| compound | space group | method | average interband ε₂ between 800 and 2500 nm |
|---|---|---|---|
| Cr2Ni9Rh | P4/mmm, no. 123 | r2SCAN | 61 |
| ZrMnFe | Imma, no. 74 | r2SCAN | 39 |
| AgNbTe2 | Cm, no. 8 | r2SCAN+rVV10 | 10 |
| YCuGa2 | Cmcm | r2SCAN | 27 |
| ScRu3Sn2 | P-3m1, no. 164 | r2SCAN | 19 |
| Cu3NiO6 | Cmmm, no. 65 | r2SCAN+U | 13 |
| Pt2Cu | Pnma, no. 62 | r2SCAN | 72 |
| LiYCu2P2 | P-3m1, no. 164 | r2SCAN | 10 |
| Zr3CoAl3Ge2 | P-62m | r2SCAN | 25 |
| SrNiPt | P63/mmc, no. 194 | r2SCAN | 19 |
| CaNi4In6 | I-42m, no. 121 | r2SCAN | 28 |
| MgRh2Sb | P4/mmm | r2SCAN | 19 |